vacancy-ordered double perovskite K2PtBr6 (Fm-3m) by GW (G0W0@PBE) → calculated minimum vertical band gap 2.591 eV
Ge4S3Se, sheet by HSE06 → VBM depth below vacuum 4.91 eV
Ir3Te5Se (Cm, #8), (010) biaxial strain, ε = +1.6% by PBE → cell volume per atom 24.4 Å³ per atom
lead(II) titanate (Amm2, #38) by PBE → lattice parameter a 3.907 Å, unit cell dimension b 5.698 Å, lattice parameter c 5.866 Å, theoretical density 7.706 g/cc, average nearest-neighbor distance ⟨dNN⟩ 1.981 Å, minimum first-shell coordination distance d_min of Pb 2.425 Å; vs experiment: PbTiO3 (P4mm): density = 7.78 g/cm³ (ceramic)
ordered Ge0.125Si0.875C (P3m1, #156), [1-100], [0001] shear strain component = +1.5% by PBE → average nearest-neighbor distance ⟨dNN⟩ 1.898 Å, minimum first-shell coordination distance d_min of Si 1.882 Å, maximum first-shell Si–neighbour separation r_max 1.910 Å
ScTaSb2Cl2 (P2/m, #10) by r2SCAN+D3(BJ) → electronic density of states near the Fermi level (within about 0.2 eV) 0.395 states/eV per atom
Ta2NbCo9 (P-3m1, #164), (10-10) biaxial strain, ε = +2% by PBE → electronic density of states near the Fermi level (within about 0.4 eV) 1.145 states/eV per atom, average in-plane normal stress (+ tensile, − compressive) 8.817 GPa
Ag2AlGaS4 (I-4, #82) by r²SCAN → compression modulus 69 GPa
CaMgNH (I41md) by r2SCAN0 → calculated VBM–CBM gap 3.67 eV
TiTaSi4 (C2/m, #12), (001) biaxial strain, ε = +1% by PBEsol → maximum first-shell Ti–neighbour separation r_max 2.866 Å, ε⊥ (normal to the (001) plane) -0.756 %
YPtSb (F-43m) by PBEsol → polycrystalline shear modulus in the Voigt-Reuss-Hill approximation 53.20 GPa, Hill-averaged Young's modulus 137.5 GPa, C11 179.9 GPa, C12 75.90 GPa, C44 54.03 GPa
SnGeSb4Te8, ultrathin sheet by PBE+D3(BJ) (remark: doubtful: the k-points may have missed a band edge, or a crossing of bands) → VBM depth below vacuum 4.84 eV
MgFeF4 (Cmmm), -1.5% uniaxial strain along [001] by PBEsol → maximum first-shell Fe–neighbour separation r_max 2.083 Å, mean transverse normal strain 0.507 %
ordered NiCl1.5Br0.5 (C2/m, #12) by rev-vdW-DF2 → minimum first-shell coordination distance d_min of Ni 2.386 Å, maximum first-shell Ni–neighbour separation r_max 2.510 Å
3C-carborundum, (111) biaxial strain, ε = -1.5% by PBE → mh* (harmonic average over directions) 0.509 m₀, energy relative to the unstrained structure 9.025 meV atom⁻¹, average in-plane normal stress (+ tensile, − compressive) -9.197 GPa; vs experiment: unstrained SiC (3C, F-43m): hole mass = 0.45 m_e
PbSnMoO6 (P312, #149) by PBEsol → cell volume per atom 14.3 Å³ per atom
Zn4SSe2Te (Amm2, #38) by Stillinger-Weber (force field) → frequency of the lowest Γ-point optical mode (negative values denote imaginary frequencies) 79.06 cm⁻¹
NaHg4As3 (P4/mmm) by PBEsol (remark: doubtful: it relaxed to a cell whose proportions differ from the given one's by over 8%) → cell volume per atom 21.3 Å³ per atom
InGa3As4 (P-4m2) by GW (G0W0@PBE) → calculated minimum vertical band gap 0.848 eV; vs experiment: In0.25Ga0.75As (alloy, F-43m): band gap = 1.18 eV (film, strained on GaAs, optical measurement)
ZnIn4SiN6 (Cm) by optB88-vdW → enthalpy of formation -0.30 eV per atom
ordered Mg0.5Zn0.5O (R3m, #160), (0001) biaxial strain, ε = -2.4% by PET-OMAD-S (machine-learned potential) → energy relative to the unstrained structure 10.74 meV atom⁻¹, average in-plane normal stress (+ tensile, − compressive) -6.116 GPa
Ti3PtSi4 (Pm), +1.5% uniaxial strain along [010] by PBE → cell volume per atom 15.0 Å³ per atom
LuGa2AlS6 (R3, #146), (0001)-plane biaxial strain: +4.5%, cell clamped out of plane by rev-vdW-DF2 → electron band mass 0.15 m₀
BaSrZr2O6 (Pmm2, #25), under uniaxial strain of +1.5% in the [001] direction by rigid-ion Morse (force field) (remark: doubtful) → cell volume per atom 14.7 Å³ per atom